a-InGaZnO (In:Ga:Zn = 1:4:1), Ga atom (bonded to 4 O; to 5 O without the defect; 2.18 Å from the defect) at an O vacancy with one H 2.5 Å away (charge +1; as H on metal; the missing O was bonded to 3 Ga; the metals nearest to the vacant site are Ga at 1.8 Å, Ga at 2.2 Å, Ga at 2.3 Å, Zn at 2.8 Å and Ga at 3.1 Å) by HSE06 on r2SCAN geometries (remark: such values missed their lab check; a learned potential made the glass) → C_Q(⁷¹Ga) 18.6 MHz
clean monoclinic HfO2 (-111) surface, reaction SiH3(NSi2H6) → SiH3* + NSi2H6* (dissociative adsorption), simulation cell of area 1.31 nm² by HSE06-D3(BJ)//r2SCAN+rVV10 → calculated initial band gap E_g of the thin slab with its surface states 5.62 eV, position of the slab's highest filled level on the vacuum scale prior to the reaction step -7.55 eV, pre-reaction slab LUMO (vs. vacuum) -1.94 eV, calculated gap between the highest occupied and lowest unoccupied levels of the thin slab at the transition state (surface states included) 4.56 eV, calculated band gap E_g of the thin slab with its surface states in the product-adsorbed configuration 5.05 eV
α-Al2O3, interstitial Ni, charge +3, spin 1/2, about Ci symmetry, nucleus: O with 1 Ni at 1.85 Å and 4 Al at 1.91 to 2.17 Å, 1.85 Å from the atom with the most spin, mean of 2 alike by DD-PBE0 on HSE06 geometries → a_iso(¹⁷O) -10.7 MHz, anisotropic ¹⁷O hyperfine coupling constant b (A∥ = a + 2b) -0.44 MHz, oxygen-17 quadrupole coupling constant (QCC) -4.66 MHz, atomic spin population (Voronoi partitioning) -0.010 electrons
6-layer MoS2 stack with AbA CaC AbA BcB AbA BcB stacking, sites labeled bottom to top, uppercase for anions and lowercase for cations by DFT (LDA) (remark: not checked against measurements) → vacuum-aligned VBM (upper-side vacuum) -5.455 eV, conduction band minimum relative to the top vacuum level -4.699 eV
monoclinic O2Zr (P2_1/c), interstitial C, total spin moment of 1 μB in the -1 charge state and 0 μB in the -2 charge state, with a metastable structure in the -1 charge state by DFT-HSE06 (remark: one charge is never the lowest (negative U); such values missed their lab check) → PL FWHM (0 K, electron capture, initial charge -1) 0.53 eV
wurtzite AlN (P63mc), Ga on Al's site next to S on N's site, charge 0, spin 1/2, about Cs symmetry, nucleus: S with 3 Al at 2.21 to 2.25 Å and 1 Ga at 2.36 Å, part of the defect, 2.36 Å from the atom with the most spin by DFT-HSE06 (remark: the isotropic part lacks core polarization) → isotropic ³³S hyperfine constant -1.69 MHz, ³³S axial hyperfine coupling constant b (where A∥ = a + 2b) -0.14 MHz
bilayer of α-In2Se3-type Ga2Te3 (fourfold side up) on α-In2Se3-type Ga2Te3 (fourfold side down) in AbBcA BcAaB stacking, sites labeled bottom to top, uppercase for anions and lowercase for cations by optB86b-vdW (remark: not checked against measurements; rough, as the gap is nearly or fully closed; a layer's own planes slip at some shifts, so it may keep its form only by symmetry) → vacuum-aligned VBM (upper-side vacuum) -4.454 eV, conduction band minimum relative to the top vacuum level -4.459 eV
densified a-SiO2, reaction Si-O + H2 → Si-H + H-O of one molecule with one Si-O bond, at one Si–O–Si linkage of 124°, 1.65 Å breaking bond selected for a low-energy final state, target Si bonded to 4 O, leaving O to 2 Si by transition-state theory on r2SCAN+rVV10 (remark: not checked against measurements; the glass is a bond-switching model; no tunnelling or back reaction) → log₁₀(k_0/s⁻¹) at 900 °C, with the zero-point term absorbed into the prefactor k_0 11.8